First-principles data

Formula & Theory & Remark & Activation energy for migration of the Ti–vacancy pair on Ir sites along [1-10] [eV] & Activation energy for migration of the Ti–vacancy pair on Ir sites along [11-2] [eV] \\
\hline
intergranular titanium diffusion along the Σ3(111)[1-10] symmetrical tilt boundary in fcc iridium & RPBE & the same calculation in r2SCAN missed its lab check & 2.37 & 2.37 \\